Calculated properties

Q: What does r²SCAN give for tetragonal SmRuAsO (space group P4/nmm, #129)?
A: The mean Sm Bader volume is 16.4 Å^3, the mean Ru Bader volume is 17.9 Å^3, the mean As Bader volume is 20.8 Å^3 and the mean O Bader volume is 13.0 Å^3.

Q: What does r²SCAN+rVV10 give for trigonal Nb3SeBr6Cl (space group P3m1, #156)?
A: The mean Nb Bader volume is 14.0 Å^3, the mean Se Bader volume is 27.2 Å^3, the mean Br Bader volume is 30.6 Å^3 and the mean Cl Bader volume is 26.9 Å^3.

Q: What does r²SCAN give for cubic CaAg2In (space group Fm-3m, #225)?
A: The mean Ca Bader volume is 13.2 Å^3, the mean Ag Bader volume is 24.2 Å^3 and the mean In Bader volume is 24.2 Å^3.

Q: What does r²SCAN give for Ba2Zn3 (space group Cmcm)?
A: The mean Ba Bader volume is 33.5 Å^3 and the mean Zn Bader volume is 30.4 Å^3.

Q: What does r²SCAN give for Sr3Ag3Sn (space group C2/m)?
A: The mean Sr Bader volume is 23.0 Å^3, the mean Ag Bader volume is 36.9 Å^3 and the mean Sn Bader volume is 39.5 Å^3.

Task: estimate the r²SCAN result for tetragonal MnCo8 (space group I4/mmm, #139).
Answer: mean Mn Bader volume 10.7 Å^3 and mean Co Bader volume 11.2 Å^3

Task: estimate the r²SCAN result for rhombohedral Cr2Ru2N (space group R-3m, #166).
Answer: mean Cr Bader volume 8.9 Å^3, mean Ru Bader volume 14.9 Å^3 and mean N Bader volume 8.6 Å^3

Task: estimate the r²SCAN result for Ba6NiAgAu2 (space group R3).
Answer: mean Ba Bader volume 40.1 Å^3, mean Ni Bader volume 41.8 Å^3, mean Ag Bader volume 49.0 Å^3 and mean Au Bader volume 48.6 Å^3

Task: estimate the r²SCAN+rVV10 result for Cs2TiI5Br (space group I4mm).
Answer: mean Cs Bader volume 38.5 Å^3, mean Ti Bader volume 10.2 Å^3, mean I Bader volume 46.9 Å^3 and mean Br Bader volume 39.5 Å^3

Task: estimate the r²SCAN+rVV10 result for monoclinic Na3Ti2VTe6 (space group C2/m, #12).
Answer: mean Na Bader volume 9.9 Å^3, mean Ti Bader volume 11.7 Å^3, mean V Bader volume 12.9 Å^3 and mean Te Bader volume 41.6 Å^3

Task: estimate the r²SCAN result for monoclinic KDy(CO3)2 (space group C2/c, #15).
Answer: mean K Bader volume 19.1 Å^3, mean Dy Bader volume 13.0 Å^3, mean C Bader volume 3.1 Å^3 and mean O Bader volume 15.2 Å^3

Task: estimate the r²SCAN result for La2PdZn3 (space group Pmm2).
Answer: mean La Bader volume 23.4 Å^3, mean Pd Bader volume 25.2 Å^3 and mean Zn Bader volume 21.5 Å^3

Q: What does r²SCAN+rVV10 give for orthorhombic BaHfTe3 (space group Pnma, #62)?
A: The mean Ba Bader volume is 27.8 Å^3, the mean Hf Bader volume is 15.2 Å^3 and the mean Te Bader volume is 41.1 Å^3.

Q: What does r²SCAN give for trigonal Ca2IrZn6 (space group P-3m1, #164)?
A: The mean Ca Bader volume is 13.4 Å^3, the mean Ir Bader volume is 27.0 Å^3 and the mean Zn Bader volume is 17.6 Å^3.

Task: estimate the r²SCAN result for Mg3Rh3Bi (space group R-3m).
Answer: mean Mg Bader volume 6.1 Å^3, mean Rh Bader volume 26.8 Å^3 and mean Bi Bader volume 25.2 Å^3

Q: What does r²SCAN give for monoclinic Ru5Ir (space group Cm, #8)?
A: The mean Ru Bader volume is 13.3 Å^3 and the mean Ir Bader volume is 15.1 Å^3.

Q: What does r²SCAN give for Rb2AuGaH6 (space group Cm)?
A: The mean Rb Bader volume is 29.2 Å^3, the mean Au Bader volume is 36.7 Å^3, the mean Ga Bader volume is 16.7 Å^3 and the mean H Bader volume is 11.6 Å^3.

Task: estimate the r²SCAN result for tetragonal Ni8Sn (space group I4/mmm, #139).
Answer: mean Ni Bader volume 11.1 Å^3 and mean Sn Bader volume 14.4 Å^3

Task: estimate the r²SCAN result for orthorhombic LaNiCu2 (space group Cmcm, #63).
Answer: mean La Bader volume 21.8 Å^3, mean Ni Bader volume 14.4 Å^3 and mean Cu Bader volume 16.4 Å^3

Q: What does r²SCAN give for MgPdCuAg (space group F-43m)?
A: The mean Mg Bader volume is 5.4 Å^3, the mean Pd Bader volume is 21.4 Å^3, the mean Cu Bader volume is 13.4 Å^3 and the mean Ag Bader volume is 19.9 Å^3.

Task: estimate the r²SCAN+rVV10 result for SrYInBr6 (space group P-31c).
Answer: mean Sr Bader volume 19.6 Å^3, mean Y Bader volume 14.8 Å^3, mean In Bader volume 32.1 Å^3 and mean Br Bader volume 42.9 Å^3

Q: What does r²SCAN+rVV10 give for orthorhombic La4CuTe3 (space group Cmmm, #65)?
A: The mean La Bader volume is 25.1 Å^3, the mean Cu Bader volume is 33.6 Å^3 and the mean Te Bader volume is 41.9 Å^3.

Task: estimate the r²SCAN result for ZrIrGe2 (space group Immm).
Answer: mean Zr Bader volume 15.1 Å^3, mean Ir Bader volume 22.0 Å^3 and mean Ge Bader volume 16.9 Å^3

Q: What does r²SCAN give for EuVO2(SeO3)2 (space group P-1)?
A: The mean Eu Bader volume is 14.7 Å^3, the mean V Bader volume is 6.8 Å^3, the mean Se Bader volume is 14.5 Å^3 and the mean O Bader volume is 14.0 Å^3.